Calculated properties

Task: estimate the DFT (PBEsol) result for Mg₂K₂Si₂O₇ in P-31m.
Answer: lowest ω_opt(Γ) (< 0 if imaginary) 126.1 cm^-1

Q: What does DFT (PBEsol) give for PtMn₂Mo in P4/mmm (same cell size and shape as CrMn₂Pt)?
A: The lowest ω_opt(Γ) (< 0 if imaginary) is 128.4 cm^-1.

Q: What does DFT (PBEsol) give for Y₃AsS₂ in P-3m1?
A: The lowest ω_opt(Γ) (< 0 if imaginary) is 111.0 cm^-1, the ab-plane electron-phonon resistivity at 300 K is 22.69 uOhm cm, the e-ph resistivity at 300 K (I ∥ c) is 24.46 uOhm cm, the EPC constant λ is 0.421 and the conduction-electron mean free path at 300 K is 7.012 nm.

Task: estimate the DFT (PBEsol) result for BaZnO2 in Cmcm (+1% biaxial strain in the (010) plane).
Answer: lowest ω_opt(Γ) (< 0 if imaginary) 70.96 cm^-1, average high-frequency dielectric constant 4.581 and directionally averaged long-wavelength refractive index 2.140

Task: estimate the BEEF-vdW result for Mg₃Ir₂ in P-3m1.
Answer: lowest ω_opt(Γ) (< 0 if imaginary) 85.99 cm^-1

Q: What does DFT (PBEsol) give for PbIn₂BaCl₆ in R3?
A: The lowest ω_opt(Γ) (< 0 if imaginary) is 40.24 cm^-1, the average high-frequency dielectric constant is 3.736, the directionally averaged long-wavelength refractive index is 1.933 and the ne − no is -0.035.

Task: estimate the hybrid DFT (HSE06) result for Cd₅Y in F-43m.
Answer: lowest ω_opt(Γ) (< 0 if imaginary) 30.51 cm^-1

Q: What does WC give for InGaPBi in P3m1?
A: The lowest ω_opt(Γ) (< 0 if imaginary) is 33.23 cm^-1.